r²SCAN predicts that cubic perovskite BaCrO3 [Pm-3m] has a maximum on-site magnetic moment of 1.68 μB, a saturation magnetisation μ_0M_s of 0.00 T, a Fermi-level spin polarization magnitude of 0.00 % and an energetic preference for ferromagnetism over the lowest-lying alternative ordering of -31 meV per magnetic atom.
r2SCAN+U predicts that Ni2P2O7 [P-31m] has a maximum on-site magnetic moment of 1.73 μB, a saturation magnetisation μ_0M_s of 0.00 T and an energetic preference for ferromagnetism over the lowest-lying alternative ordering of -8 meV per magnetic atom.
r²SCAN gives MnAlSi2 [Cmcm] (remark: the magnetic order is undecided) a maximum on-site magnetic moment of 2.68 μB, a saturation magnetisation μ_0M_s of 0.49 T, a Fermi-level spin polarization magnitude of 26 % and an energetic preference for ferromagnetism over the lowest-lying alternative ordering of 1 meV per magnetic atom.
r²SCAN predicts that NaYV2O6 [Pmc21] (remark: the magnetic order is undecided) has a maximum on-site magnetic moment of 0.78 μB, a saturation magnetisation μ_0M_s of 0.00 T, a Fermi-level spin polarization magnitude of 0.00 % and an energetic preference for ferromagnetism over the lowest-lying alternative ordering of -1 meV per magnetic atom.
r2SCAN+U gives Li12MnO7 [C2] a maximum on-site magnetic moment of 3.97 μB, a saturation magnetisation μ_0M_s of 0.00 T and an energetic preference for ferromagnetism over the lowest-lying alternative ordering of -2 meV per magnetic atom.
r2SCAN+rVV10 gives NiSnTe3 [P3] (remark: the magnetic order is undecided) a maximum on-site magnetic moment of 0.21 μB, a saturation magnetisation μ_0M_s of 0.01 T and a Fermi-level spin polarization magnitude of 2 %.
r²SCAN gives LiCo4Mn5Al5P5N20 [I-4] a maximum on-site magnetic moment of 3.71 μB, a saturation magnetisation μ_0M_s of 0.34 T, a Fermi-level spin polarization magnitude of 100 % and an energetic preference for ferromagnetism over the lowest-lying alternative ordering of -270 meV per magnetic atom.
r²SCAN predicts that Na2CaMoO4 [Pmn21] has a maximum on-site magnetic moment of 0.93 μB, a saturation magnetisation μ_0M_s of 0.00 T and an energetic preference for ferromagnetism over the lowest-lying alternative ordering of -40 meV per magnetic atom.
r2SCAN+U+rVV10 gives Co2ClF3 [P-1] a maximum on-site magnetic moment of 2.65 μB, a saturation magnetisation μ_0M_s of 0.21 T and an energetic preference for ferromagnetism over the lowest-lying alternative ordering of -7 meV per magnetic atom.
r2SCAN+rVV10 gives Rh3V2O10 [P21/c] (remark: the magnetic order is undecided) a maximum on-site magnetic moment of 0.19 μB, a saturation magnetisation μ_0M_s of 0.06 T, a Fermi-level spin polarization magnitude of 100 % and an energetic preference for ferromagnetism over the lowest-lying alternative ordering of 0.0 meV per magnetic atom.
r²SCAN predicts that Cu3O2(BO3) [P21/c] has a maximum on-site magnetic moment of 0.92 μB, a saturation magnetisation μ_0M_s of 0.00 T and an energetic preference for ferromagnetism over the lowest-lying alternative ordering of -76 meV per magnetic atom.
r²SCAN gives Fe2MoO6 [R3m] a maximum on-site magnetic moment of 3.67 μB, a saturation magnetisation μ_0M_s of 0.00 T and an energetic preference for ferromagnetism over the lowest-lying alternative ordering of -280 meV per magnetic atom.